First-principles data

[LDA on r2SCAN+rVV10 geometries] unsupported (101) thin film of I41/amd anatase TiO2 with a thickness of 6 metal-atom layers, (2×1) surface supercell, unpassivated, 2 Sm_Ti + 1 V_O per 39 Å², dopants in the central layers (remark: not checked against measurements): solution energy (taking up bixbyite Sm2O3 and giving off rutile TiO2) = 0.989 eV per Sm, magnitude of the change on doping in the vacuum-level step = 0.31 eV
[LDA on r2SCAN+rVV10 geometries] m-HfO2 (001) slab in vacuum (P21/c, 6 cation layers), (2×1) surface supercell, unpassivated, 2 Sm_Hf + 1 V_O per 53 Å², dopants in the central layers (remark: not checked against measurements; the doped film is only metastable): solution energy (taking up bixbyite Sm2O3 and giving off monoclinic HfO2) = 0.817 eV per Sm, magnitude of the change on doping in the vacuum-level step = 0.51 eV
[PBEsol on r2SCAN+rVV10 geometries] m-ZrO2 (-111) slab in vacuum (P21/c, 6 cation layers), bare slab, 2 Sm_Zr + 1 V_O per 44 Å² cell, Sm in the middle layers (remark: not checked against measurements): solution energy (taking up bixbyite Sm2O3 and giving off monoclinic ZrO2) = 0.678 eV per Sm, magnitude of the change on doping in the vacuum-level step = 0.46 eV